Simulation summary

[HSE06] zirconium titanate (I41md, tetragonal), (110) surface, 9.4 Å film: surface energy σ = 0.9 J m⁻²
[PBEsol] CaPt2GeSi (P4/nmm, tetragonal), (100) surface, 12.7 Å film: surface energy σ = 1.0 J m⁻²